Simulation summary

rev-vdW-DF2 gives Ni(dmap) adsorbed on Al/Ni-terminated NiAl(110) precovered with 5.3 Al(CH3) per nm² (0.94 nm² cell, dmap: 1-dimethylamino-2-propoxide) a Ni-N bond length within the adsorbate of 2.06 Å and a longest C-N bond length within the adsorbate of 1.48 Å. r²SCAN predicts that an O atom (bonded to 3 In and 1 Zn; 3.31 Å from the defect) at an O vacancy with one H 3.4 Å away (charge -1; as H on metal; the missing O was bonded to 3 In and 1 Zn; the metals nearest to the vacant site are Zn at 1.6 Å, In at 1.9 Å, In at 1.9 Å, In at 2.8 Å and In at 3.4 Å) in amorphous In-Zn-O with In:Zn = 1:1 (remark: such values missed their lab check; a learned potential made the glass; it may ionize in a larger cell; metals trap two of the electrons, and in HSE06 such forms are almost never as stable as charge +1; the sign means little, as η is near 1) has a quadrupole coupling C_Q of ¹⁷O of 2.18 MHz and a field-gradient asymmetry η of 0.98. r²SCAN predicts that neodymium-doped ZrO2 in the polar Pca2_1 phase, Nd on 6.25% of cation sites with compensating V_O on 1.56% of O sites (clamped to the polar phase's (001) plane at 0% biaxial strain, in its own lowest orientation, one quasi-random Zr30Nd2O63 cell) (remark: not checked against measurements) has an energy relative to the polar Pca21 film of 0.0 meV per formula unit. PBEsol on rescaled r2SCAN geometries predicts that Ar(i) in Ni3Si [Pm-3m] (Ar takes a site of Si and pushes that atom out, under 1 bar of Ar, if no compound forms) (remark: not checked against measurements; the lowest interstitial has a host atom off its site, which may take a high barrier to reach; in the undisturbed crystal it would dissolve less, bind to vacancies more strongly and perhaps move faster; the small cell strains the interstitial, raising its energy) has a log10 of the solubility in Ar atoms per host atom (100 °C) of -162.3, a log10 of the solubility in Ar atoms per host atom (400 °C) of -92.4 and a log10 of the solubility in Ar atoms per host atom (800 °C) of -59.9. LAK + Landauer transport gives θ-CuAl2 (211) twin boundary with Ni replacing Cu (1.36 solute atoms per nm²) (remark: the same calculation in r2SCAN missed its lab check on pure metals' clean boundaries; may include another fault beside the boundary; may not be converged) a specific resistance added to the clean boundary's of 0.010 fΩ m², a specific resistance of 0.957 fΩ m², a mean electron reflection probability of 47.2 % and a Landauer conductance per area of 0.4926 ×10¹⁵ S/m². transition-state theory on HSE06-D3(BJ)//r2SCAN+rVV10 predicts that the reaction GeCl4(g) → GeCl3* + Cl* (dissociative adsorption) at neighbouring atoms of two dimers in one row (bare Si and bare Si) on hydrogen-passivated (2×1) reconstruction of the silicon (001) surface, outside the reaction site (2.36 nm² cell) (remark: r2SCAN+rVV10 missed its lab check on barriers; a lower path may exist) has a log10 of the rate constant of crossing the barrier in s⁻¹ (from the adsorbed state, 800 °C) of 11.5 and a log10 of the rate constant of crossing the barrier in s⁻¹ (from the adsorbed state, 1000 °C) of 11.7. r2SCAN+rVV10 predicts that a free-standing (100) film of 6 cation layers cut from polar orthorhombic (Pca21) HfO2 (polar axis c, 1×2 cell, bare, doped with 2 Nd for Hf and 1 O vacancy per 51 Å² cell, dopants in the outermost cation layer) (remark: this method missed its lab check; the doped film is only metastable; includes a lasting rearrangement of the host; the doped film is only metastable with the dopants in the middle; includes a rearrangement of a face with the dopants in the middle) has a segregation energy from the film's middle (negative if favorable) of -1.149 eV per Nd. RPBE//rev-vdW-DF2 predicts that the reaction Ir(C2H4)2(acac)* → Ir(CH3C(O)CC(CH3)O)(C2H4)2* + H* on Ir(111) precovered with 7.4 O per nm² (1.61 nm² cell, acac: acetylacetonate) has an energy of the transition state relative to the gas-phase reactant of 3.06 eV. transition-state theory with Eckart tunneling on ωB97M-V//ωB97X-D3(BJ) predicts that the gas-phase protolysis Ni(CH2CHCH2)Cp + (CH3)3CNH2 → Ni((CH3)3CNH)Cp + CH3CHCH2 (remark: this method missed its lab check on rates; needs a change of spin, so may be far slower) has a log10 of the rate constant in cm³ molecule⁻¹ s⁻¹ (100 °C, triplet path, high-pressure limit) of -26.8, a log10 of the rate constant in cm³ molecule⁻¹ s⁻¹ (200 °C, triplet path, high-pressure limit) of -24.3, a log10 of the rate constant in cm³ molecule⁻¹ s⁻¹ (300 °C, triplet path, high-pressure limit) of -22.7 and a log10 of the rate constant in cm³ molecule⁻¹ s⁻¹ (400 °C, triplet path, high-pressure limit) of -21.5. rev-vdW-DF2//r2SCAN+rVV10 predicts that the etch step (*NH)(*O)2SiF + HF(g) + NH3(g) → (*O)2SiF2···*NH2 + NH3(g) (HF adding across the Si-N back bond, with NH3 as the proton's relay; NH in place of one of the site's O neighbours) on SiO2(101) (α-cristobalite) with a surface hydroxyl density of 4.9 nm⁻² in the form of single silanols (1.63 nm² cell) (remark: not checked against measurements; a proton is already shared or passed in the adsorbed state) has a co-adsorption energy of both molecules before reaction (negative if bound) of -1.55 eV. HSE gives Ni(Si) in sinoite (Si2N2O) (net spin 4 μB at charge 0 and 3 μB at charge -1) (remark: the spin is unsure; such values missed their lab check) a relaxation energy (charge 0, from the geometry of charge -1) of 0.69 eV, a Huang Rhys factor (charge 0, from the geometry of charge -1) of 9.8, an effective phonon energy (charge 0, along the 0/-1 configuration coordinate) of 56 meV, a relaxation energy (charge -1, from the geometry of charge 0) of 0.81 eV, a Huang Rhys factor (charge -1, from the geometry of charge 0) of 11 and an effective phonon energy (charge -1, along the 0/-1 configuration coordinate) of 64 meV. HSE gives Ag(Zr) in antiferroelectric PbZrO3 (with the pure elements as reservoirs) (remark: a hybrid suits this metal reservoir poorly; not checked against measurements) a formation energy with Fermi level at valence band top (charge -3) of 15.44 eV. ωB97M-V//ωB97X-D3(BJ) gives the gas-phase dissociative ionization e⁻ + Ru(CO)2(tBu-dad) → Ru(CO)2 + tBu-dad⁺ + 2 e⁻ (tBu-dad: 1,4-di-tert-butyl-1,4-diazabutadiene) (remark: not checked against measurements; a ground state's spin is unsure) a thermochemical threshold energy at 0 K of 11.10 eV. HSE predicts that a nearest-neighbor W(In)–Sn(In) pair in InGaZnO4 [P2/m] (with its cations ordered, on the In site with 6 O neighbours at a mean 2.19 Å and the In site with 6 O neighbours at a mean 2.19 Å, net spin 1 μB at charge +3 and 2 μB at charge +2, in a metastable form at charge +3) (remark: the pair isn't bound at some charges; from an extrapolated curve; such barriers missed their lab check, and real ones can be far lower) has a classical capture barrier from the configuration-coordinate curves (hole capture at charge +2) of 0.44 eV. r²SCAN gives W on Ti's site in tetragonal SrTiO3 [I4/mcm] (net spin 0 μB at charge +2 and 1 μB at charge +1) (remark: one charge would lose its carrier to a band; depends on the cell's size; may include a distortion of the host itself; such values missed their lab check) a relaxation energy (charge +2, from the geometry of charge +1) of 0.37 eV, a Huang Rhys factor (charge +2, from the geometry of charge +1) of 7.6, an effective phonon energy (charge +2, along the +2/+1 configuration coordinate) of 13 meV, a relaxation energy (charge +1, from the geometry of charge +2) of 0.37 eV, a Huang Rhys factor (charge +1, from the geometry of charge +2) of 10 and an effective phonon energy (charge +1, along the +2/+1 configuration coordinate) of 8 meV. HSE predicts that an interstitial N2 in amorphous InGaZnO_x (In:Ga:Zn = 2:1:2) (remark: a learned potential made the glass; not checked against measurements; a lower hop is often missed; one hop doesn't show how mobile it is) has a standard deviation over sites beside voids of the lowest single-hop barrier (charge 0, N2 moves to another place) of 0.68 eV.